{"formula": "α′-Ag3In", "sg": "Pm-3m", "xc": "revPBE", "remark": "doubtful", "density of states within about 0.2 eV of the Fermi energy [states/eV per atom]": 0.326}
{"formula": "Nb1 P1", "sg": "P63/mmc", "xc": "r2SCAN", "density of states within about 0.2 eV of the Fermi energy [states/eV per atom]": 0.438, "arithmetic mean of the Voigt and Reuss shear moduli [GPa]": 109.7, "E_Hill [GPa]": 276.0, "energy relative to the I41md phase [meV per atom]": 71.17, "Hill-averaged Poisson ratio": 0.258, "aggregate compressional wave velocity V_P [km s⁻¹]": 7.216}
{"formula": "Ge2 Pd6 Si1", "sg": "P-6", "xc": "TPSS", "density of states within about 0.2 eV of the Fermi energy [states/eV per atom]": 0.228}
{"formula": "Mo2 N3 Nb1", "sg": "P-6", "case": "lattice parameters set to Ta2NbN3 values", "xc": "WC", "density of states within about 0.2 eV of the Fermi energy [states/eV per atom]": 0.854}